DFT results

In the lab, FeTe2 (Pnnm) shows a formation enthalpy of -17.2 kcal/mol, or -0.249 eV/atom (298 K). When marcasite iron ditelluride (space group Pnnm) is calculated with DFT-r2SCAN, the formation energy from the elements is -0.1 eV atom⁻¹.